Calculated properties

Zr2Pt3NiSi4 (P-4m2), Zn_Ni defect, 1 in 4 | mBEEF | DOS within ~0.4 eV of E_F: 0.327 states/eV per atom
Rh3Sn (I4/mmm), Bi substituting for Sn, 1 in 8 | PBEsol | DOS within ~0.4 eV of E_F: 1.091 states/eV per atom
TaMo2 (P-3m1), neutral B interstitial, 36-atom cell | HSEsol | DOS within ~0.4 eV of E_F: 0.424 states/eV per atom
MgZrIn6 (P4/mmm) | vdW-DF3-opt1 | DOS within ~0.4 eV of E_F: 0.481 states/eV per atom
δ′-Ti2N, Si_Ti defect, 1 in 20 | LDA | DOS within ~0.4 eV of E_F: 0.504 states/eV per atom
YbNi4Au (F-43m), neutral Ni vacancy, 24-atom cell | PBEsol+SOC (remark: doubtful; 4f moments left out) | DOS within ~0.4 eV of E_F: 1.375 states/eV per atom | net μ_spin per cell: 3.958 μB | largest local magnetic moment (spin contribution): 0.333 μB | largest magnitude of the atomic orbital moment μ_L: 0.039 μB
SrMgAl3 (I-4m2), Mg_Al^0 defect (4-fold site), 45-atom cell | r2SCAN-L | DOS within ~0.4 eV of E_F: 0.306 states/eV per atom
TiSi3TaC5 (P3m1) | WC | DOS within ~0.4 eV of E_F: 0.201 states/eV per atom
Pt4Si (P4/nmm), v_Pt^0 defect (12-fold site), 40-atom cell | r2SCAN+rVV10 | DOS within ~0.4 eV of E_F: 0.612 states/eV per atom
Ag6InAl (P4/mmm), neutral Ag vacancy (next to 8 Ag and 4 Al), 32-atom cell | OFR2 | DOS within ~0.4 eV of E_F: 0.327 states/eV per atom
Sr5Al5Sn (P-6m2), v_Sr^0 defect (16-fold site), 44-atom cell | LDA | DOS within ~0.4 eV of E_F: 0.504 states/eV per atom
NbRu2Pt (P4/mmm), Pt_Nb^0 defect, 32-atom cell | HSE06 | DOS within ~0.4 eV of E_F: 0.593 states/eV per atom
NbCrPt6 (P4/mmm), O_i^0 defect, 32-atom cell | r2SCAN | DOS within ~0.4 eV of E_F: 0.639 states/eV per atom | spin polarization near E_F: 40.29 % | net μ_spin per cell: 14.17 μB | largest local magnetic moment (spin contribution): 3.606 μB
BaAg2Al2 (P4/nmm), neutral O interstitial, 30-atom cell | OFR2 | DOS within ~0.4 eV of E_F: 0.500 states/eV per atom
Sc2PAs (R-3m) | HSE06 | DOS within ~0.4 eV of E_F: 0.089 states/eV per atom
Ta4C2SbAs (P-6m2), Si_As defect, 1 in 4 | rMS-RPBEl | DOS within ~0.4 eV of E_F: 0.365 states/eV per atom